RPBE run on InAgTi2 [#99] (remark: doubtful: it includes the strain energy of another functional's geometry) finished: formation enthalpy = 0.08 eV atom⁻¹